DFT results

## cubic ruthenium monoaluminide (RuAl) in Pm-3m, No. 221, randomly distributed substitutional P on Al sites, concentration 12% on the aluminum sublattice, 6.1 per 100 sites overall, frozen ions, orientationally averaged
PBEsol + Kubo-Greenwood results
residual resistivity: 9.6 μΩ cm
residual resistivity per defect concentration: 1.6 μΩ cm per % of sites